Simulation summary

PET-OMat-S (machine-learned potential) run on NbWMo (Fmm2), (010) face, 6.8 Å thick layer finished: specific surface energy = 2.77 J m⁻²
RPBE run on Sc4AlInN6 (Cmmm), (010) face, 6.7 Å thick layer (remark: doubtful: it includes the strain energy of another functional's geometry) finished: specific surface energy = 0.75 J m⁻²
SevenNet-l3i5 (machine-learned potential) run on alpha-gallium oxide, (0001) face, 11.2 Å thick layer finished: specific surface energy = 0.86 J m⁻²
optB86b-vdW run on GaAlNP (P3m1), (11-20) surface, 7.0 Å film (remark: doubtful: it includes the strain energy of another functional's geometry) finished: specific surface energy = 0.57 J m⁻²
revPBE run on InAlPAs (R3m), (11-20) face, 6.2 Å thick layer (remark: doubtful: it includes the strain energy of another functional's geometry) finished: specific surface energy = 0.52 J m⁻²
DFT-PBEsol run on rutile germanium dioxide (P42/mnm), (100) face, 13.3 Å thick layer finished: specific surface energy = 1.11 J m⁻²
r²SCAN+rVV10 run on NaLiAl2Se4 (C2221), (010) face, 9.6 Å thick layer (remark: doubtful: it includes the strain energy of another functional's geometry) finished: specific surface energy = 1.12 J m⁻²
PW91 run on KAgBr2 (P-3m1), (10-10) surface, 11.0 Å film finished: specific surface energy = 0.14 J m⁻²
WC run on Hf2N2O (I4/mmm), (101) face, 11.2 Å thick layer (remark: doubtful: it includes the strain energy of another functional's geometry) finished: specific surface energy = 1.19 J m⁻²
DFT (r2SCAN) run on Mg5ZnO6 (Cmmm), (010) face, 12.7 Å thick layer finished: specific surface energy = 1.08 J m⁻²
PET-MAD-S 1.6 (machine-learned potential) run on rock salt aluminum arsenide, (001) face, 10.5 Å thick layer finished: specific surface energy = 0.45 J m⁻²
MACE-MPA-0 (machine-learned potential) run on lithium calcium silicate (Li2CaSiO4) (I-42m), (100) face, 5.0 Å thick layer finished: specific surface energy = 0.94 J m⁻²
PBE+D2 run on magnesium oxide (MgO) (Fm-3m), (001) face, 6.3 Å thick layer (remark: doubtful: it includes the strain energy of another functional's geometry) finished: specific surface energy = 1.29 J m⁻² [observed: surface energy 1.2 J/m² (rock-salt, (001) face)]
PET-OMAD-S (machine-learned potential) run on SrAu2As2 (P4/nmm), (100) face, 6.8 Å thick layer finished: specific surface energy = 0.53 J m⁻²
PET-OMAD-S (machine-learned potential) run on 1T-RhTe2 (P-3m1), (10-10) surface, 16.9 Å film finished: specific surface energy = 0.80 J m⁻²
SevenNet-0 (machine-learned potential) run on L10 CoNi, (110) face, 5.1 Å thick layer finished: specific surface energy = 2.15 J m⁻²
DFT-PBEsol run on CuAl3 (P-3m1), (10-10) face, 7.2 Å thick layer finished: specific surface energy = 0.77 J m⁻²
DFT-PBEsol run on GaAlS3 (C2/m), (010) face, 3.6 Å thick layer finished: specific surface energy = 0.37 J m⁻²
DFT-PBEsol run on yuanjiangite (AuSn), (10-10) face, 7.5 Å thick layer finished: specific surface energy = 0.72 J m⁻²
PET-MAD-S 1.6 (machine-learned potential) run on Hg2SeTe (P3m1), (11-20) face, 4.5 Å thick layer finished: specific surface energy = 0.14 J m⁻²
DFT-PBE run on CoNiAs2 (P-3m1), (11-20) face, 9.0 Å thick layer finished: specific surface energy = 1.00 J m⁻²
BLYP run on NaCl-type scandium monocarbide, (001) face, 4.6 Å thick layer (remark: doubtful: it includes the strain energy of another functional's geometry) finished: specific surface energy = 1.10 J m⁻²
DFT (r2SCAN) run on PtAu (R-3m), (10-10) face, 4.9 Å thick layer (remark: doubtful: it includes the strain energy of another functional's geometry) finished: specific surface energy = 1.36 J m⁻²
DFT-PBEsol run on double perovskite Ba2ZnMoO6, (110) face, 11.6 Å thick layer (remark: doubtful: it includes the strain energy of another functional's geometry) finished: specific surface energy = 1.01 J m⁻²